DFT results

formula; system; theory; remark; log10 of the uptake rate ratio of Ru(0001) to HfO2 at 150 °C; log10 of the uptake rate ratio of Ru(0001) to HfO2 at 250 °C; log10 of the uptake rate ratio of Ru(0001) to HfO2 at 350 °C
pristine Ru(0001) compared to a-HfO2 with a surface OH density of 6.7 per nm²; "initial uptake of (cyclopentadienyl)tris(dimethylamido)hafnium after the inhibitor butanal (100 Pa; a full layer wherever it stays), p_precursor = 10 Pa"; transition-state theory on r²SCAN+rVV10 (no better than guessing on published processes); "this method missed its lab check on sticking probabilities; first steps on ideal surfaces, not a film's selectivity; one patch of a glass that a learned potential made; this approach missed its lab check on selectivity; uptake on HfO2 is rough; uptake on Ru(0001) may be too high"; -14.3; -13.6; -13.1